First-principles data

r²SCAN+rVV10 predicts that NaLiBeI4 [I-4] has a net magnetic moment μ of 0.00 Bohr magnetons per atom.

r²SCAN+rVV10 gives Ac2SnTe4Se3 [No. 38] a width of the spectral range with hyperbolic behavior of 1.58 eV, a C* (CIE L*C*h) of 13, a L* value of 73, an a* value of -1, a CIE b* of 13 and a lowest plasma energy ħω_p over all polarisations of 0.31 eV.

r²SCAN+rVV10 predicts that NaCaAs [No. 62] has a net magnetic moment μ of 0.00 Bohr magnetons per atom.

r²SCAN gives YCuTe2 [No. 156] an average volume per atom of 28.2 Å3/atom.

r²SCAN predicts that Li3Cu [No. 221] has a net magnetic moment μ of 0.00 Bohr magnetons per atom.

r²SCAN predicts that Cu2WSe4 [No. 121] has a hole effective mass in the heaviest direction of 16.082 m_e and a VB1–VB2 splitting at the VBM of 0.06 eV.

time-dependent r²SCAN predicts that hexagonal perovskite BaVS3 has a main peak position of the TDDFT energy-loss function of 23.7 eV.

In experiments on InI (Cmcm), the static permittivity is 26 (orthorhombic, 298 K). r²SCAN gives InI [No. 63] an ε(0) of 49.8.

r²SCAN gives BrF5 [No. 79] an average volume per atom of 15.1 Å3/atom.

r²SCAN, for the best-conducting or the mean polarisation gives Pd2Al [Pnma] (remark: above a zero of ε1 at 4.17 eV that is too damped to count) a lowest plasmon energy ħω_p (highest-conductivity or averaged polarization) of 15.79 eV.

r²SCAN+rVV10, calibrated predicts that Rb3Sb2Cl9 [No. 164] has a ¹²¹Sb Mössbauer isomer shift of -9.57 mm/s.

HSE06 gives Sr2P2S6 [No. 14] a calculated minimum direct band gap of 4.25 eV.

r²SCAN+rVV10 predicts that Ir2Pt2Be5 [No. 139] has a signed spin polarisation of the current (majority +, minority −) of 0.0 %, an rms electron velocity at the Fermi level of 8.36 10⁵ m/s, a minimum plasma frequency over all directions of 3.04 eV, a ρ0λ of 13.8 10⁻¹⁶ Ω m², a product of bulk resistivity and mean free path along the most favourable axis of 10.2 10⁻¹⁶ Ω m² and a product of bulk resistivity and mean free path along the least favourable axis of 48.3 10⁻¹⁶ Ω m².

PBEsol, fully quasi-harmonic gives HoP [No. 225] a mean linear thermal expansion coefficient at 300 K (full QHA, PBEsol) of 9.3 ppm/K.

r²SCAN, of the electrons alone, at long wavelengths predicts that Cs2AlBS4 [No. 70] has an optical birefringence of 0.197 and a refraction index of 1.874.

DD-r²SCANH with spin-orbit coupling predicts that Ba2Sr4N3H3 [No. 8] has a calculated band gap of 3.02 eV.

r²SCAN+rVV10 gives PtTl2Se [No. 140] a theoretical density of 11.19 g cm⁻³, an E_hull (compound itself excluded from the hull) of 382 meV/atom, a cohesive energy of 3.35 eV/atom and a Fermi-level density of states of 0.43 per eV per atom.

r²SCAN+rVV10 gives Rb3Ga4SbBr12 [No. 197] an average volume per atom of 33.3 Å3/atom.

r²SCAN+rVV10 predicts that InI2Cl [No. 63] has a net magnetic moment μ of 0.00 Bohr magnetons per atom.

HSE06 predicts that ordered RbZnAs0.5P0.5 [No. 187] has a calculated minimum direct band gap of 1.18 eV.

r²SCAN gives LiF [No. 160] a maximum electromechanical coupling coefficient k_t² of 18.2 %, a maximum longitudinal piezoelectric coefficient d33 of 19.2 pC/N, a largest e33 over all crystal orientations of 0.85 C m⁻², a maximum e31,f of 0.81 C m⁻², a piezoelectric voltage coefficient g33 along the direction of its maximum of 307.6 mV m/N and a (e31,f²/ε)_max of 13.6 GPa.

r²SCAN+rVV10 gives LiSrAs [No. 62] a conduction-band effective mass of 0.48 m_e.

the Wannier-Mott model (on r²SCAN's masses and permittivity) predicts that CsNbN2 [No. 227] has an exciton Bohr radius (Wannier-Mott model) of 17.1 Å and an exciton binding energy Eb (Wannier–Mott model) of 0.064 eV.

HSE06 gives TlTaF6 [R-3] a calculated minimum direct band gap of 6.99 eV, a calculated band gap with SOC of 6.70 eV, a theoretical density of 5.64 g cm⁻³ and an E_hull (compound itself excluded from the hull) of 9 meV/atom.

r²SCAN+rVV10 gives Cs3Nb2Cl15 [P-1] an average volume per atom of 30.4 Å3/atom.

r²SCAN with spin-orbit coupling predicts that Sr2PtBi [No. 139] has a signed inversion gap at the r2SCAN level (positive if normal, negative if inverted) of 0.40 eV.

LDA predicts that NaTlI2 [No. 140] has a theoretical density of 6.18 g cm⁻³.

GGA-PBEsol predicts that SrSb2O2(CO3)2 [Ccc2] has an average volume per atom of 12.9 Å3/atom.

r²SCAN predicts that LiBeN [No. 14] has a theoretical density of 2.10 g cm⁻³, an E_hull (compound itself excluded from the hull) of 46 meV/atom and a cohesive energy of 4.34 eV/atom.

GGA-PBEsol gives Sr2Zn3 [No. 71] a net magnetic moment μ of 0.00 Bohr magnetons per atom.

an independent-particle absorption spectrum (r²SCAN+rVV10, shifted to HSE06's gap) gives ordered Ba2NBr0.8Cl0.2 [No. 166] an independent-particle electronic dielectric constant of 4.84, a Δn(ω→0) in the IPA of 0.009, a static refractive index in the independent-particle approximation of 2.20, a polarization-dependent absorption edge shift of 0.29 eV and a calculated absorption onset relative to the band gap of 0.49 eV.

r²SCAN gives BaP2TeO8 [No. 12] a net magnetic moment μ of 0.00 Bohr magnetons per atom.